Computed values

Formula & Space group & Functional & Result \\
\hline
Eu$_{3}$TaO$_{6}$ & R-3 & DFT (r2SCAN) & mean Bader charge on europium atoms 1.77 e; mean Bader charge on tantalum atoms 2.97 e; mean Bader charge on oxygen atoms -1.38 e \\
Ni$_{2}$Rh$_{3}$ & C2/m & DFT (r2SCAN) & mean Bader charge on nickel atoms 0.20 e; mean Bader charge on rhodium atoms -0.13 e \\
Y$_{2}$NiPt & Pmn2$_{1}$ & DFT (r2SCAN) & mean Bader charge on yttrium atoms 1.63 e; mean Bader charge on nickel atoms -1.21 e; mean Bader charge on platinum atoms -2.04 e \\
C$_{12}$H$_{16}$O$_{3}$S & P2$_{1}$ & r2SCAN+rVV10 & mean Bader charge on carbon atoms 0.11 e; mean Bader charge on hydrogen atoms 0.06 e; mean Bader charge on oxygen atoms -1.18 e; mean Bader charge on sulfur atoms 1.31 e \\
K$_{5}$NaO$_{2}$Cl$_{2}$ & Amm2 & r2SCAN+rVV10 & mean Bader charge on potassium atoms 0.80 e; mean Bader charge on sodium atoms 0.83 e; mean Bader charge on oxygen atoms -1.54 e; mean Bader charge on chlorine atoms -0.87 e \\
FeNi2Pd6 & P-3 & DFT (r2SCAN) & mean Bader charge on iron atoms 0.72 e; mean Bader charge on nickel atoms 0.33 e; mean Bader charge on palladium atoms -0.23 e \\
Cs$_{2}$Hg$_{3}$Se$_{4}$ & Ibam & r2SCAN+rVV10 & mean Bader charge on cesium atoms 0.80 e; mean Bader charge on mercury atoms 0.37 e; mean Bader charge on selenium atoms -0.68 e \\
Y3Mg3CuSn2 & P-62m & DFT (r2SCAN) & mean Bader charge on yttrium atoms 1.53 e; mean Bader charge on magnesium atoms 1.36 e; mean Bader charge on copper atoms -3.41 e; mean Bader charge on tin atoms -2.63 e \\
NbV4Sn & F-43m & DFT (r2SCAN) & mean Bader charge on niobium atoms 0.36 e; mean Bader charge on vanadium atoms 0.07 e; mean Bader charge on tin atoms -0.62 e \\
ZnIn$_{2}$Ga$_{8}$ & P4/mmm & DFT (r2SCAN) & mean Bader charge on zinc atoms -0.09 e; mean Bader charge on indium atoms 0.24 e; mean Bader charge on gallium atoms -0.05 e \\
Sr$_{2}$La$_{6}$Cu$_{3}$IrO$_{16}$ & C2/m & r2SCAN+U & mean Bader charge on strontium atoms 1.58 e; mean Bader charge on lanthanum atoms 2.11 e; mean Bader charge on copper atoms 1.17 e; mean Bader charge on iridium atoms 1.69 e; mean Bader charge on oxygen atoms -1.31 e \\
Ni$_{3}$Se$_{8}$ & R-3 & DFT (r2SCAN) & mean Bader charge on nickel atoms 0.58 e; mean Bader charge on selenium atoms -0.22 e \\
NbPd$_{9}$Bi$_{2}$ & P4/mmm & DFT (r2SCAN) & mean Bader charge on niobium atoms 1.56 e; mean Bader charge on palladium atoms -0.30 e; mean Bader charge on bismuth atoms 0.56 e \\
Hg$_{2}$CdBr$_{6}$ & C2/m & r2SCAN+rVV10 & mean Bader charge on mercury atoms 0.73 e; mean Bader charge on cadmium atoms 1.07 e; mean Bader charge on bromine atoms -0.42 e \\
Ba$_{2}$BiAlO$_{6}$ & Fm-3m & DFT (r2SCAN) & mean Bader charge on barium atoms 1.58 e; mean Bader charge on bismuth atoms 2.59 e; mean Bader charge on aluminum atoms 2.59 e; mean Bader charge on oxygen atoms -1.39 e \\
YMg$_{4}$Zn & Pmma & DFT (r2SCAN) & mean Bader charge on yttrium atoms 1.30 e; mean Bader charge on magnesium atoms 0.66 e; mean Bader charge on zinc atoms -3.63 e \\
MnAl$_{2}$I$_{2}$Br$_{6}$ & C2/m & r2SCAN+U+rVV10 & mean Bader charge on manganese atoms 1.36 e; mean Bader charge on aluminum atoms 2.31 e; mean Bader charge on iodine atoms -0.71 e; mean Bader charge on bromine atoms -0.76 e \\
C2H8N2O3 & Pna21 & r2SCAN+rVV10 & mean Bader charge on carbon atoms 0.27 e; mean Bader charge on hydrogen atoms 0.18 e; mean Bader charge on oxygen atoms -0.58 e; mean Bader charge on nitrogen atoms -0.12 e \\
IrPd2Zn5 & I4/mmm & DFT (r2SCAN) & mean Bader charge on iridium atoms -1.05 e; mean Bader charge on palladium atoms -0.46 e; mean Bader charge on zinc atoms 0.39 e \\
AcHI$_{2}$ & R3m & r2SCAN+rVV10 & mean Bader charge on actinium atoms 1.99 e; mean Bader charge on hydrogen atoms -0.67 e; mean Bader charge on iodine atoms -0.66 e \\
Mg$_{6}$In$_{2}$Al & C2/c & DFT (r2SCAN) & mean Bader charge on magnesium atoms 1.27 e; mean Bader charge on indium atoms -2.37 e; mean Bader charge on aluminum atoms -2.88 e \\
Ta$_{2}$NiSi & Amm2 & DFT (r2SCAN) & mean Bader charge on tantalum atoms 1.07 e; mean Bader charge on nickel atoms -1.23 e; mean Bader charge on silicon atoms -0.91 e \\
C14H11NO & P21 & r2SCAN+rVV10 & mean Bader charge on carbon atoms 0.08 e; mean Bader charge on hydrogen atoms 0.11 e; mean Bader charge on oxygen atoms -1.23 e; mean Bader charge on nitrogen atoms -1.15 e \\
CaZn$_{2}$Al$_{3}$ & P6/mmm & DFT (r2SCAN) & mean Bader charge on calcium atoms 1.37 e; mean Bader charge on zinc atoms -1.19 e; mean Bader charge on aluminum atoms 0.34 e \\
Ra$_{2}$SrRuO$_{6}$ & Fm-3m & DFT (r2SCAN) & mean Bader charge on radium atoms 1.63 e; mean Bader charge on strontium atoms 1.57 e; mean Bader charge on ruthenium atoms 2.27 e; mean Bader charge on oxygen atoms -1.18 e \\
W$_{5}$RuPt$_{4}$ & P4/mmm & DFT (r2SCAN) & mean Bader charge on tungsten atoms 0.79 e; mean Bader charge on ruthenium atoms -0.59 e; mean Bader charge on platinum atoms -0.84 e \\
Y$_{6}$ReO$_{12}$ & R-3 & DFT (r2SCAN) & mean Bader charge on yttrium atoms 2.24 e; mean Bader charge on rhenium atoms 2.87 e; mean Bader charge on oxygen atoms -1.36 e \\
Sc$_{2}$Mn$_{3}$Si$_{5}$ & Ibam & DFT (r2SCAN) & mean Bader charge on scandium atoms 1.58 e; mean Bader charge on manganese atoms -0.20 e; mean Bader charge on silicon atoms -0.51 e \\
KInP2O7 & P21/c & DFT (r2SCAN) & mean Bader charge on potassium atoms 0.90 e; mean Bader charge on indium atoms 2.15 e; mean Bader charge on phosphorus atoms 3.88 e; mean Bader charge on oxygen atoms -1.55 e \\
Ca2Au2Sn & Immm & DFT (r2SCAN) & mean Bader charge on calcium atoms 1.42 e; mean Bader charge on gold atoms -1.17 e; mean Bader charge on tin atoms -0.51 e \\
Zr6MnP2 & P-62m & DFT (r2SCAN) & mean Bader charge on zirconium atoms 0.97 e; mean Bader charge on manganese atoms -1.84 e; mean Bader charge on phosphorus atoms -1.98 e \\
Zr2IrGa3 & Cm & DFT (r2SCAN) & mean Bader charge on zirconium atoms 1.55 e; mean Bader charge on iridium atoms -1.87 e; mean Bader charge on gallium atoms -0.41 e \\